We ran DFT (r2SCAN) on the Ge4Pd4Tm3 (121) surface in Immm, #71 (remark: on (121), next to Pd and Tm) and found that its energy of dissociatively adsorbed H2S with adjacent fragments, using the r²SCAN functional is -1.61 eV.

When the Ba3P4Pd4 (112) surface in Pmmm, #47 is calculated with DFT (r2SCAN) (remark: on (112), S next to Ba, H to Pd), the energy of dissociatively adsorbed H2S with adjacent fragments, using the r²SCAN functional is -0.82 eV and the H2S dissociation TS energy (r2SCAN) is -0.719 eV.

When the GeNi4Si3 (012) surface in P21/m, #11 is calculated with DFT (r2SCAN) (remark: on (012), next to Si), the energy of dissociatively adsorbed H2S with adjacent fragments, using the r²SCAN functional is -1.86 eV.

We ran DFT (r2SCAN) on the (100) surface of SrPd2Ga3 in Cmcm (remark: on the SrGa side of (100), S next to Sr, H to Ga and Sr) and found that its energy of dissociatively adsorbed H2S with adjacent fragments, using the r²SCAN functional is -1.90 eV.

When the Mn3Pd7 (510) surface in C2/m, #12 is calculated with DFT (r2SCAN) (remark: on (510), S next to Mn and Pd, H to Pd), the energy of dissociatively adsorbed H2S with adjacent fragments, using the r²SCAN functional is -1.76 eV.

When the (100) surface of SrPd2Bi2 in P21/m is calculated with DFT (r2SCAN) (remark: on (100), S next to Pd and Sr, H to Pd), the energy of dissociatively adsorbed H2S with adjacent fragments, using the r²SCAN functional is -1.28 eV.

We ran DFT (r2SCAN) on the CaPtSi3 (100) surface in I4mm, #107 (remark: on (100), S next to Ca, H to Si) and found that its energy of dissociatively adsorbed H2S with adjacent fragments, using the r²SCAN functional is -1.07 eV.